Calculations on zinc tantalum molybdenum oxide (Zn₂TaMoO₆) (space group P2₁/m) with r2SCAN+U shifted to the HSE06 gap yield a refractive index along the b axis at 589 nm of 2.33, a RI at 589 nm (35° from the c axis) of 2.47 and a refractive index for 589 nm light polarised at an angle of 33° to the a-axis of 2.51.
Calculations on lanthanum magnesium molybdenum oxide (La₂MgMoO₆) (space group P1̄) with r2SCAN+U yield a C24 of 12.5 GPa, a C25 of 3.7 GPa, a C26 of -4.8 GPa, a C34 of 26.9 GPa, a C35 of 9.0 GPa and a C36 of 5.2 GPa.
Calculations on Sc6FeGa2 (space group P-62m) with r2SCAN yield a plasma energy of 2.48 eV, a √⟨v_F²⟩ of 2.97 ×10⁵ m/s, a bulk resistivity × electron mean free path of 26.9 ×10⁻¹⁶ Ω m², a minimum plasma energy ħω_p of 1.24 eV, a largest principal plasma frequency of 3.93 eV and a ρλ product along the best axis of 11.9 ×10⁻¹⁶ Ω m².
Calculations on SrCaAgSn intermetallic (space group F4̄3m) with r2SCAN yield an average net Bader charge per Sr atom of 1.31 e, an average net Bader charge per Ca atom of 1.36 e, an average net Bader charge per Ag atom of -0.92 e and an average net Bader charge per Sn atom of -1.75 e.
With r2SCAN, we obtain for Fe2Co3 (space group C2/m) a real permittivity ε′ at 633 nm of -3.9 and an optical dielectric constant (imaginary part, 633 nm) of 18.
With r2SCAN, we obtain for nickel palladium sulfide (NiPdS₂) (space group P4̄m2) a bulk modulus B of 112 GPa.
With r2SCAN+rVV10, we obtain for CaLaY₂Bi₄ intermetallic (space group P2/m) an abs(CQ) for La of 2.50 MHz and a frequency of the uppermost La NQR line of 0.536 MHz.
With r2SCAN, we obtain for La2Ir2Ga (space group Immm) a plasma energy of 3.60 eV, a √⟨v_F²⟩ of 4.00 ×10⁵ m/s, a bulk resistivity × electron mean free path of 17.3 ×10⁻¹⁶ Ω m², a minimum plasma energy ħω_p of 2.66 eV, a largest principal plasma frequency of 4.63 eV and a ρλ product along the best axis of 12.2 ×10⁻¹⁶ Ω m².
Calculations on potassium magnesium manganese oxide (KMg₄Mn₆O₁₅) (space group Im3̄m) with HSE06 yield a calculated band gap in one spin channel of 5.27 eV.
Calculations on rubidium sodium cobalt bromide (RbNaCoBr₄) (space group P2₁/m) with r2SCAN+U+rVV10 yield an electron DOS effective mass of 14 m_e, an effective conduction band density of states (300 K) of 1.3e+21 cm⁻³, an energy of the next same-spin conduction band above the lowest conduction band of 0.00 eV, a hole effective mass mh* of 6.8 m_e, a mdh* of 8.8 m_e and a VB effective density of states at room temperature of 6.6e+20 cm⁻³.
Calculations on Hf2TiRh3 (space group P-3m1) with r2SCAN yield a formation enthalpy of -0.82 eV atom⁻¹.
Calculations on Y2MnPdO6 (space group P21/c) with r2SCAN+U yield a number of electrons in occupied 2p states per O atom of 5.0 and a centroid of the occupied O 2p PDOS (E_VBM = 0) of -3.88 eV.
With r2SCAN, we obtain for La₅In₂Sn intermetallic (space group I4/mcm) a mean atomic volume of 33.2 A^3/atom.
With r2SCAN, we obtain for YSiB (space group P6̄m2) a worst-axis resistivity scaling figure of merit ρ0 × λ of 28.2 ×10⁻¹⁶ Ω m².
Calculations on MgGa₃Al₂ intermetallic (space group Cmmm) with r2SCAN yield a worst-axis resistivity scaling figure of merit ρ0 × λ of 7.55 ×10⁻¹⁶ Ω m².
Calculations on RaAtF (space group P4/nmm) with r2SCAN+rVV10 yield a mean atomic volume of 32.1 A^3/atom.